Computed values

| Compound | Space group | Theory | Result |
|---|---|---|---|
| Ti2Cd | I4/mmm | DFT-r2SCAN | net spin moment 0.00 μB/atom |
| YAlBr6 | R3 | DFT-r2SCAN | ρ 3.80 g/cm³; signed distance to the hull of all other phases (positive above) 22 meV atom⁻¹; E_coh 3.65 eV atom⁻¹ |
| LiBaSb | P63/mmc | r2SCAN+rVV10 with independent particles and G0W0's gap | high-frequency dielectric constant ε∞ in the independent-particle approximation 7.78; variation of the optical absorption onset with polarisation 0.51 eV; theoretical maximum solar cell efficiency for a film 500 nm thick 21.7 %; α at λ = 1064 nm 0.00 per μm |
| LiBiSb | F-43m | DFT (LDA) | ρ 7.68 g/cm³; DOS at the Fermi level 0.40 per eV per atom |
| HgSO3F | P-1 | r2SCAN+D4 | ρ 5.39 g/cm³; signed distance to the hull of all other phases (positive above) -21 meV atom⁻¹ |
| thallium magnesium fluoride fluoroperovskite | - | r2SCAN+rVV10 | cell volume per atom 13.4 Å3/atom |
| L12 Pt3Zn | Pm-3m | anisotropic Eliashberg theory in r2SCAN | anisotropic Eliashberg Tc (r2SCAN) 1.8 K |
| YbPdIn2 | Cmcm | DFT-r2SCAN | cell volume per atom 22.3 Å3/atom |